First-principles data

- ordered Ba0.5Ca0.5Zn (P4/mmm): r2SCAN color coordinate L* 82, CIE a* -3, CIELAB b* 13, C* 13
- Y3Ag2Ga3 (Cmcm): r2SCAN color coordinate L* 75, CIE a* 1, CIELAB b* 10, C* 10
- Ca3MgPt8 (R3m): r2SCAN color coordinate L* 80, CIE a* 3, CIELAB b* 1, C* 3
- CaSn5 (Cmmm): r2SCAN color coordinate L* 89, CIE a* 1, CIELAB b* 2, C* 2
- LaHfZn17 (R3m): r2SCAN color coordinate L* 83, CIE a* 1, CIELAB b* -4, C* 4
- SmNiSi3 (Cmmm): r2SCAN color coordinate L* 77, CIE a* 0.00, CIELAB b* 1, C* 1
- Pd2SnBi (Pmmn): r2SCAN color coordinate L* 86, CIE a* 0.00, CIELAB b* 7, C* 7
- YPdPtAg (Pmmm): r2SCAN color coordinate L* 79, CIE a* 3, CIELAB b* 1, C* 3
- Hf6C3O2N (C2/m): r2SCAN color coordinate L* 86, CIE a* -6, CIELAB b* 26, C* 27
- HoPt (Pnma): r2SCAN color coordinate L* 72, CIE a* 3, CIELAB b* -4, C* 6
- MnFe4B2P (I4/mcm): r2SCAN color coordinate L* 78, CIE a* 0.00, CIELAB b* 5, C* 5
- Sc2CoCu (P4/mmm): r2SCAN color coordinate L* 72, CIE a* -3, CIELAB b* 3, C* 4
- BaNi4In6 (I-42m): r2SCAN color coordinate L* 81, CIE a* 0.00, CIELAB b* 1, C* 1
- NiPdPt2 (P4/mmm): r2SCAN color coordinate L* 88, CIE a* 1, CIELAB b* 5, C* 5
- La8RhZn2 (C2/m): r2SCAN color coordinate L* 84, CIE a* -1, CIELAB b* 3, C* 3
- Dy2RuB6 (Pbam): r2SCAN color coordinate L* 75, CIE a* -1, CIELAB b* 2, C* 2